First-principles data

r²SCAN run on Ba1 In1 Sr4 (P4/mmm) (remark: metallic, and in good metals electrons carry most of the heat) finished: K/G = 1.34, longitudinal sound velocity = 2.93 km s⁻¹, transverse sound velocity = 1.79 km s⁻¹, average acoustic velocity = 1.98 km s⁻¹, Debye temperature TD = 160 K, minimum lattice contribution to the thermal conductivity = 0.27 W/m·K
r2SCAN+U run on Mn1 Na2 O8 S2 (C2/c) finished: K/G = 1.69, longitudinal sound velocity = 5.16 km s⁻¹, transverse sound velocity = 2.97 km s⁻¹, average acoustic velocity = 3.29 km s⁻¹, Debye temperature TD = 426 K, minimum lattice contribution to the thermal conductivity = 1.2 W/m·K
r2SCAN+U run on Fe1 Mg2 Mo1 O6 (P1) finished: K/G = 2.33, longitudinal sound velocity = 6.91 km s⁻¹, transverse sound velocity = 3.61 km s⁻¹, average acoustic velocity = 4.04 km s⁻¹, Debye temperature TD = 547 K, minimum lattice contribution to the thermal conductivity = 1.6 W/m·K
r²SCAN run on ordered Cs2K0.5Li0.5GaF6 (R-3m) finished: K/G = 2.18, longitudinal sound velocity = 3.60 km s⁻¹, transverse sound velocity = 1.92 km s⁻¹, average acoustic velocity = 2.15 km s⁻¹, Debye temperature TD = 246 K, minimum lattice contribution to the thermal conductivity = 0.61 W/m·K
r²SCAN run on Nb1 Pt12 Zn3 (P4/mmm) (remark: metallic, and in good metals electrons carry most of the heat) finished: K/G = 2.78, longitudinal sound velocity = 4.44 km s⁻¹, transverse sound velocity = 2.19 km s⁻¹, average acoustic velocity = 2.46 km s⁻¹, Debye temperature TD = 297 K, minimum lattice contribution to the thermal conductivity = 0.81 W/m·K
r²SCAN run on ZrTi3C2Sb2 (P3m1) (remark: metallic, and in good metals electrons carry most of the heat) finished: K/G = 2.79, longitudinal sound velocity = 5.66 km s⁻¹, transverse sound velocity = 2.79 km s⁻¹, average acoustic velocity = 3.13 km s⁻¹, Debye temperature TD = 373 K, minimum lattice contribution to the thermal conductivity = 1.0 W/m·K
r²SCAN run on Fe5 Ti1 V4 (P4/mmm) (remark: metallic, and in good metals electrons carry most of the heat) finished: K/G = 1.27, longitudinal sound velocity = 5.88 km s⁻¹, transverse sound velocity = 3.64 km s⁻¹, average acoustic velocity = 4.02 km s⁻¹, Debye temperature TD = 511 K, minimum lattice contribution to the thermal conductivity = 1.3 W/m·K
r²SCAN run on Ir2 Te2 Y7 (Imm2) (remark: metallic, and in good metals electrons carry most of the heat) finished: K/G = 2.10, longitudinal sound velocity = 3.97 km s⁻¹, transverse sound velocity = 2.15 km s⁻¹, average acoustic velocity = 2.39 km s⁻¹, Debye temperature TD = 238 K, minimum lattice contribution to the thermal conductivity = 0.51 W/m·K